| Compound | Symmetry | System | Theory | out-of-plane strain ε⊥ for the (0001) orientation [%] |
|---|---|---|---|---|
| δ-tungsten mononitride | P-6m2 | +3% equibiaxial strain in (0001) | PBEsol | -2.120 |
| CoNiO2 | R-3m | -3.6% equibiaxial strain in (0001) | PBE | 3.962 |
| Bi2SSeTe | R3m | -1% equibiaxial strain in (0001) | PBE+D3(BJ) | 1.098 |
| LiGaSSe | P3m1 | +2% biaxial strain in the (0001) plane | PBE+D3(BJ) | -1.010 |